Simulation summary

DFT (PBEsol) run on HfTiC (R3m) finished: ΔHf = -0.70 eV/atom
DFT (PBE) run on CuCaO₂ (P4/mmm, no. 123) finished: density of electronic states g(E) within roughly 0.4 eV on either side of the Fermi level = 0.174 states/eV per atom
rVV10 run on SnZrS₄ (P2/m, no. 10), 2D sheet, 1 monolayer finished: energy of cleavage = 0.35 J/m2
PBE+SOC run on TaNbC2 (P4/mmm), (110) surface, 8.9 Å film finished: WF = 3.47 eV
DFT (PBE) run on Ti₂NbSr₃O₉ (P4/mmm, no. 123), strontium-site scandium (site 1 of 2), substitution level 1/6 finished: a = 3.975 angstrom, c-axis lattice parameter = 11.88 angstrom, avg. dopant–NN distance (12 neighbors) = 2.750 angstrom, change in cell volume per atom = -1.241 %
DFT (PBE) run on akimotoite (MgSiO3) (R-3), (0001) surface, 4.6 Å film finished: surface energy = 1.03 J/m2
PBE+D3(BJ) run on In₄Se₃S (P3m1, no. 156) finished: a = 3.995 angstrom, c-axis lattice parameter = 16.62 angstrom
HSE06 hybrid DFT run on AlGaNP (P3m1, no. 156), (11-20) slab, thickness t = 7.0 Å finished: calculated electronic band gap = 2.03 eV
rVV10 run on GeSiC (Imm2, no. 44), (010) slab, thickness t = 6.8 Å finished: density of electronic states g(E) within roughly 0.2 eV on either side of the Fermi level = 0.160 states/eV per atom
optB88-vdW run on Fe₃C (Pnma, no. 62), carbon-site boron, B doping level: 12.5% finished: density of electronic states g(E) within roughly 0.4 eV on either side of the Fermi level = 0.959 states/eV per atom, spin polarization ratio near the Fermi energy = -5.20 %, total magnetic moment per cell = 39.54 μ_B, largest local spin magnetic moment μ_spin = 1.906 μ_B
PBE+D3(BJ) run on SnGeSi6O16 (C2) (remark: doubtful) finished: hole eff. mass (directional harmonic avg.) = 3.391 m₀
DFT (PBE) run on Ti₂WNbO₈ (Cmmm, no. 65), neutral oxygen vacancy (next to 1 Nb and 2 Ti), 24-site supercell, all Δμ = 0 relative to the elemental phases (remark: doubtful: it includes the strain energy of another functional's geometry) finished: formation energy = 5.89 eV